Calculated properties

| Formula | Symmetry | Functional | Bulk modulus [GPa] | experiment |
|---|---|---|---|---|
| cubic Ti1 V1 W2 | Fm-3m, No. 225 | r²SCAN | 228 | - |
| tetragonal Al2 Hg5 Te8 | I-4m2, No. 119 | r2SCAN+rVV10 | 37 | - |
| cubic Ac1 Co1 Si1 | P2_13, No. 198 | r²SCAN | 92 | - |
| hexagonal N7 Na1 Si5 | P6_3mc, No. 186 | r²SCAN | 233 | - |
| tetragonal Al1 Be1 Ga1 Ir5 Zn2 | P4mm, No. 99 | r²SCAN | 246 | - |
| orthorhombic Mg1 N1 Zr3 | Cmcm, No. 63 | r²SCAN | 105 | - |
| VW4B3 | P4/mbm | r²SCAN | 340 | - |
| orthorhombic N2 Nb3 | Immm, No. 71 | r2SCAN+rVV10 | 282 | - |
| cubic Al1 O1 Zr3 | Pm-3m, No. 221 | r²SCAN | 142 | - |
| cubic Hf3 In1 | Pm-3m, No. 221 | r²SCAN | 110 | - |
| tetragonal tungsten carbide | I4_1md, No. 109 | r²SCAN | 408 | WC (hexagonal, P-6m2): bulk modulus 439 GPa |
| hexagonal B1 Ni1 Ta1 | P-62m, No. 189 | r²SCAN | 287 | - |
| HfTa5Ni6Al6 | Cm | r²SCAN | 192 | - |
| orthorhombic B6 Ta5 | Cmmm, No. 65 | r²SCAN | 306 | - |
| tetragonal N1 Ta3 | I4/mmm, No. 139 | r²SCAN | 257 | - |
| tetragonal Bi1 Sc2 | P4/nmm, No. 129 | r2SCAN+rVV10 | 71 | - |
| monoclinic Al5 Mg6 Na5 S20 Zn4 | Pc, No. 7 | r²SCAN | 56 | - |
| hexagonal Al3 Ni1 Si2 Y3 | P-62m, No. 189 | r²SCAN | 98 | - |
| hexagonal Be3 Hf2 Pt1 | P6_3/mmc, No. 194 | GGA-PBEsol | 157 | - |
| tetragonal Ga2 Ir3 Zn1 | P4/mmm, No. 123 | GGA-PBEsol | 246 | - |
| tetragonal Al6 Mo1 Zr1 | P4/mmm, No. 123 | GGA-PBEsol | 126 | - |
| orthorhombic B8 C4 Sc2 Ti2 V3 W5 | Amm2, No. 38 | GGA-PBEsol | 288 | - |
| orthorhombic Al1 Os2 Ta5 Zr4 | Amm2, No. 38 | r²SCAN | 178 | - |
| orthorhombic As1 Cd2 F2 Sb1 Sr2 | Pmma, No. 51 | r²SCAN | 49 | - |